| Crystal | Symmetry | Case | Method | Remark | Result |
|---|---|---|---|---|---|
| the gas-phase protolysis SiHCl3 + HN(CH3)2 → SiCl3N(CH3)2 + H2 | - | - | transition-state theory with Eckart tunneling on PBE0-D3(BJ)//ωB97X-D3(BJ) | the same calculation in ωB97M-V missed its lab check on rates | log10 of the rate constant in cm³ molecule⁻¹ s⁻¹ (100 °C, high-pressure limit) -29.5; log10 of the rate constant in cm³ molecule⁻¹ s⁻¹ (200 °C, high-pressure limit) -26.6; log10 of the rate constant in cm³ molecule⁻¹ s⁻¹ (300 °C, high-pressure limit) -24.5; log10 of the rate constant in cm³ molecule⁻¹ s⁻¹ (400 °C, high-pressure limit) -23.0 |
| amorphous InGaZnO4 | - | O atom (neighbours Zn at 1.89 Å (which has 4 O), Zn at 2.03 Å (4 O), Zn at 2.04 Å (3 O), In at 2.45 Å (6 O); 2.59 Å from the defect) at an O vacancy (charge 0; the missing O was bonded to 1 In and 3 Zn; nearest metals Zn at 1.6 Å, Zn at 1.8 Å, In at 1.9 Å, Zn at 2.5 Å and Ga at 3.3 Å) | r2SCAN ΔSCF | not checked against measurements; a learned potential made the glass | core-level O 1s binding-energy shift (relative to its element's mean in the defect-free film) -0.46 eV |
| bare, distorted (100) surface of cubic TaN | - | P atom (bonded to 3 H, and to Ta of the surface) of intact adsorbed PH3, areal coverage of 0.65 per square nanometer | RPBE ΔSCF on r2SCAN+rVV10 geometries | its lab check passed, but had no case like this; the thin slab distorts; the surface is metastable, as it has a lower form; the slab is probably too thin, so it may be 0.4 eV off | core-level P 2p3/2 binding energy (from the Fermi level, calibrated to one measured line) 131.73 eV |
| elemental rhodium | Fm-3m | exchange of a solute Ir atom with a neighboring Rh vacancy, jump vector (0, 0.5, 0.5) in fractional coordinates, jump length 2.69 Å | LAK + a wind-force scattering model | the same calculation in r2SCAN missed its lab check; the calculated sign isn't robust; its sign is often wrong in transition metals | electron-wind coefficient K, the wind's effective charge times the resistivity (negative if pushed along the electron flow) (current along the jump) -12 μΩ cm |
| Pbcn ZrO2 (111) slab in vacuum (5 cation layers) | - | Miller indices referred to a 5.0 × 5.6 × 5.2 Å cell, 2 H2O adsorbed per 48 Å² surface cell on each side | one-shot HSE06 on r2SCAN+rVV10 orbitals and geometries | this method missed its lab check; the Pbcn crystal isn't quite a minimum; it may have no barrier to the lower form; sensitive to the arrangement of H; only metastable; the k-mesh can miss a band edge | ionisation energy (from the bulk band edge, mean of both faces) 8.36 eV |
| C dangling bond back-bonded to three Si atoms near the interface of SiO2 on the polar (0001) and (000-1) faces of 4H-SiC | - | 0.8 Å into the 4H-SiC from interface 2, the C face, (000-1), of 4H-SiC against SiO2, total charge 0, reaction: C-H + H2O → C-OH + H2 | r2SCAN+rVV10 | one path at one site in one model; not checked against measurements | energy of the initial state relative to the neutral passivated site alone and H2O in the gas 0.73 eV; energy of the transition state relative to the neutral passivated site alone and H2O in the gas 4.79 eV; energy of the final state relative to the neutral passivated site alone and H2O in the gas 2.99 eV |
| CFO(ads) → CO(ads) + F(ads) on the W(110) surface | - | - | rev-vdW-DF2 | - | C-F distance in the transition state (breaking bond) 1.62 Å; magnitude of the transition state's imaginary frequency (rigid slab) 263 cm-1; net Bader charge on the adsorbate in the transition state -1.34 e; zero-point correction to the forward barrier -0.04 eV |
| the gas-phase dissociative electron attachment e⁻ + HfH(vinyl)3 → Hf(vinyl)3 + H⁻ | - | - | B2GP-PLYP-D3(BJ)//ωB97X-D3(BJ) | not checked against measurements | thermochemical threshold energy at 0 K 2.79 eV |
| gas-phase reaction SiCl3Br → SiCl2Br + Cl | - | - | a collision-limit estimate on ωB97M-V//PBE0-D3(BJ) | not checked against measurements | log10 of an upper bound on the high-pressure rate constant in s⁻¹ (200 °C) -32.6; log10 of an upper bound on the high-pressure rate constant in s⁻¹ (300 °C) -23.8; log10 of an upper bound on the high-pressure rate constant in s⁻¹ (400 °C) -17.7 |
| adsorbate-free Si(100) with buckled Si-Si dimers in a p(2×2) arrangement | - | Si atom (in C3H9Si; bonded to 3 C, and to Si of the surface) of reacted SiMe3(NHSiMe3) (split into C3H9Si (on Si) and C3H10NSi (on Si)), areal coverage of 0.85 per square nanometer | r2SCAN on r2SCAN+rVV10 geometries | other products may be lower | Bader charge of Si (ground state) 2.34 e; Bader charge of Si (with the core hole, counting its charge) 0.97 e; adsorbate's gain of Bader electrons with the core hole (which overstates the charge transfer) 1.01 |
| tetragonal (P42/nmc) ZrO2 with La on 6.25% of the cation sites and compensating vacancies on 1.56% of the O sites | - | clamped to the polar phase's (111) plane at +1% biaxial strain, in its own lowest orientation, one quasi-random Zr30La2O63 cell | LDA | the same calculation in r2SCAN+rVV10 missed its lab check | mean static permittivity (at fixed strain) 40.3; static permittivity normal to the film (at fixed strain, with its fourfold axis at about 55° to the film's normal) 34.1; lowest principal static permittivity (at fixed strain) 22.9; middle principal static permittivity (at fixed strain) 44.1; highest principal static permittivity (at fixed strain) 54.0 |
| moly disilicide | I4/mmm | freestanding (110) thin film (t = 0.45 nm), 2 monolayers | PBEsol on rescaled r2SCAN geometries | not checked against measurements | excess energy over the bulk crystal (0 K) 0.879 eV/atom; excess energy per nominal surface area (0 K) 2.40 J/m² |
| perfect crystal of bcc Mo | - | pulled normal to (114) at 0 K with the lateral lattice held and no shear, in its smallest cell, which allows no slip | r²SCAN | not checked against measurements | ideal tensile strength (the highest normal stress) 41.9 GPa |
| Al-substituted Si3Ge (P-4m2, 1.04% of Si atoms replaced, dopant density 3.8×10²⁰ cm⁻³) | - | ordered alloy, periodic array of neutral dopants, site beside 2 Si and 2 Ge, at the undoped r2SCAN lattice, site symmetry mm2, no spin-orbit coupling | TASK on r2SCAN geometries | not checked against measurements; another form is close in energy, and other methods may prefer it | dopant scattering potential for holes (rms matrix element times cell volume, between states 0.49 Å⁻¹ apart and 0.25 eV from the band edge) 52 eV Å³ |
| the reaction SiCl2SiCl3* → SiCl3* + SiCl2* on Sc/Si-terminated ScSi(010) (axes c < a < b) | - | - | r2SCAN+rVV10//rev-vdW-DF2 | the same calculation in rev-vdW-DF2 missed its lab check; a bond is so stretched that an adsorbate may be little more than its pieces; only an estimate, as no saddle converged; further bonds break past the saddle | activation barrier from the adsorbed reactant 0.36 eV |
| atomic N adsorbed on bare C54-TiSi2(001) | - | surface concentration 0.64E14 cm-2 | rev-vdW-DF2 | not checked against measurements; may include a relaxation of the slab itself; the thin slab distorts; the surface is metastable, as it has a lower form | adsorption energy (negative if bound) -6.87 eV; adsorption energy (against half a free N2 molecule) -1.71 eV |
| pentatitanium trisilicide | P6_3/mcm | vacancy-mediated Zn diffusion, substitutional on the Ti site, paired with V_Ti | r²SCAN | - | magnetic moment of Zn (in the lowest state) 0.0 μB; relaxation volume (in the lowest state) -6.6 Å³; shortest Zn-Si distance (in the lowest state) 2.54 Å; shortest Zn-Ti distance (in the lowest state) 3.03 Å |
| amorphous Si3N4 with 4.3 NH2 and 4.3 NH per nm² | - | reaction N-H* + Ru(tmm)(CO)3 → N-Ru(CO)3(tmm·H)* (Ru(tmm)(CO)3 = tricarbonyl(trimethylenemethane)ruthenium) at a full inhibitor layer of pivalic acid (bound by tBuCOOH + NH2* → C5H9O2* + NH3; 3.4 per nm²), less one molecule per cell,, 1.16 nm² cell, gas at 10 Pa | transition-state theory on rev-vdW-DF2//r2SCAN+rVV10 | not checked against measurements; from a constrained structure, not a true saddle; its edge-sharing tetrahedra may be unusually reactive; one patch of a glass that a learned potential made; the product can fall back, so it assumes a further step that takes 1 s; the slab has a lower form; with estimated vibrations | log10 of the net rate per site in s⁻¹, ignoring competing reactions (150 °C) -30.3; log10 of the net rate per site in s⁻¹, ignoring competing reactions (250 °C) -27.1; log10 of the net rate per site in s⁻¹, ignoring competing reactions (350 °C) -24.9 |
| a-Al2O3 with 7.2 OH groups per nm² after chemisorption of Ru(PhEt)(Et-chd) at a surface O-H site to form O-Ru(PhEt)(Et-chd·H)* | - | reaction Ru(PhEt)(Et-chd·H)* + H2 → RuH(PhEt)(Et-chd·H)* + H* (with that H on an atom that held the fragment), 1.11 nm² surface unit cell | ωB97M-V//r2SCAN+rVV10 | not checked against measurements; a lower path may exist; one patch of a glass that a learned potential made; the reference surface relaxed to a lower form; the slab has a lower form; the surface rearranged as it relaxed | transition-state energy (relative to the separated reactants) 0.72 eV |
| (100) germanium with a 2×1 dimer reconstruction and every dimer atom singly H-terminated | - | etch step (*Ge)2(*GeH)GeH + HBr(g) → (*Ge)2GeHBr + *GeH2 (HBr breaking the Ge-Ge dimer bond), 1.28 nm² supercell | transition-state theory on HSE06-D3(BJ)//r2SCAN+rVV10 | r2SCAN+rVV10 missed its lab check on barriers; a lower path may exist | log10 of the rate of crossing the barrier in s⁻¹ (from the gas at 1 Torr, per free site, 25 °C) -14.0; log10 of the rate of crossing the barrier in s⁻¹ (from the gas at 1 Torr, per free site, 250 °C) -6.7; log10 of the rate of crossing the barrier in s⁻¹ (from the gas at 1 Torr, per free site, 600 °C) -2.6; log10 of the rate constant of crossing the barrier in s⁻¹ (from the adsorbed state, 25 °C) -8.1; log10 of the rate constant of crossing the barrier in s⁻¹ (from the adsorbed state, 250 °C) 0.6 |
| rutile GeO2 | P42/mnm | N on O's site, neutral, 1 unpaired electron | GGA-PBEsol | - | on-site force constant of N (softest direction) 7.8 eV/Å²; on-site force constant of N (intermediate direction) 21.0 eV/Å²; on-site force constant of N (stiffest direction) 30.9 eV/Å² |
| a-SiO2 (4.1 OH/nm²) | - | reaction O-H* + HfCl4 → O-HfCl3* + HCl at a full inhibitor layer of bis(dimethylamino)dimethylsilane (bound by SiMe2(NMe2)2 + H* → SiC4H12N* + C2H7N; 2.1 per nm²), less one molecule per cell,, 1.45 nm² surface unit cell | HSE06-D3(BJ)//r2SCAN+rVV10 | not checked against measurements; an unconfirmed saddle; one patch of a glass that a learned potential made; the reference layer relaxed to a lower form; the slab has a lower form | transition-state energy (relative to the separated reactants) -0.47 eV; activation barrier (from the adsorbed state) 0.72 eV; shift of the transition-state energy by the inhibitor (inhibited less uninhibited surface, each at its best site) 0.26 eV |
| migration of the C atom deeper into Ir at its (100) surface | - | carbon at 1.7 atoms per nm², moving from its lowest energy minimum at depths up to 2.15 Å to its lowest at depths of 2.15 to 4.3 Å | r2SCAN+rVV10 on rescaled rev-vdW-DF2 geometries | the real surface reconstructs, unlike this one | overall barrier (without zero-point energy) 1.90 eV |
| amorphous In-Ga-Zn oxide (In:Ga:Zn = 2:1:2) | - | O atom (bonded to 1 In, 1 Ga and 1 Zn at 1.82 to 2.09 Å), defect-free, quenched sample 4 | HSE06 on r2SCAN geometries | such values missed their lab check; a learned potential made the glass | quadrupole coupling C_Q of ¹⁷O 4.96 MHz |